Computed values

HSE gives antisite sulfur on the bismuth sublattice in stibnite-type Bi₂S₃ (direct coordinates 0.01 0.25 0.17, Wyckoff symbol 4c) a (1−/1+) CTL above the VBM of 1.05 eV and a (1−/1+) CTL below the CBM of 0.94 eV.
r²SCAN gives the Al₂Ge₂O₇(110) surface (C2/c, #15) (terminated by half a layer of Ge₂O₂ over O) a theoretical surface band gap of 3.94 eV.
r2SCAN+rVV10 with HSE06 band edges gives a missing sulfur atom in InAsS₃ (Pnma, #62) (Wyckoff 4c, x = 0.32, y = 0.25, z = 0.2, in the chemical potential limit that most favors the defect) a defect formation energy with EF halfway between the VBM and CBM of 0.46 eV.
r²SCAN predicts that a (100)-oriented surface of AgSnO(AsO₄) (C2/c, #15) (terminated by O over O and AgSnOAs) has an outward relaxation of surface O atoms relative to the slab center of -0.11 angstrom.
r²SCAN predicts that the CsK₂Sc(PO₄)₂(10-10) surface (P-3m1, #164) (terminated by K (out of KPO) over O, PO (out of KPO) and 2 O, from the bulk band edges) has an ionization energy of 5.01 eV.
r2SCAN with HSE06 band edges gives a missing boron atom in Ba₂Mg(BO₃)₂ (R-3m, #166) (growth conditions most conducive to defect formation) (remark: further charges may be stable) an E_f(q = +2, EF = E_VBM) of 1.06 eV, an E_f(q = +1, EF = E_VBM) of 1.49 eV, an E_f(q = 0, EF = E_VBM) of 3.61 eV, an E_f(q = -1, EF = E_VBM) of 5.68 eV, an E_f(q = -2, EF = E_VBM) of 7.93 eV and an E_f(q = -3, EF = E_VBM) of 10.62 eV.
DD-RSH-CAM predicts that fluorine replacing tellurium in InTe (R3m, #160) (on the 3a site, fractional coordinates 0, 0, 0.49) has a (1−/1+) CTL above the VBM of 0.48 eV and a (1−/1+) CTL below the CBM of 0.77 eV.
r²SCAN gives the (010) surface of Li4Si2H (Cmmm) (ending in Li over Si and, on the other side, ending in Li2H over Li) an average surface energy of the two slab faces of 0.65 J m⁻² and a directionally averaged mean tensile surface stress f of 0.1 N/m.
r²SCAN predicts that the CeCo4B4-type YRh₄B₄(101) surface (terminated by half a layer of Y over B) has a vacuum work function of 3.74 eV.
r²SCAN predicts that WNiP (P-62m) has a Ni–P nearest-neighbor distance of 2.20 angstrom and a W–P nearest-neighbor distance of 2.40 angstrom.
r2SCAN+rVV10 gives the MgCdTe₂(101) surface (Pm, #6) (terminated by MgTe (out of MgCdTe₂) over MgCdTe₂, from the bulk band edges) an ionization energy of 5.03 eV.
r²SCAN predicts that the FePdTeO₆(110) surface (P4₂nm, #102) (terminated by half a layer of O over 2 O, from the bulk band edges) has an E_vac − E_CBM of 6.16 eV.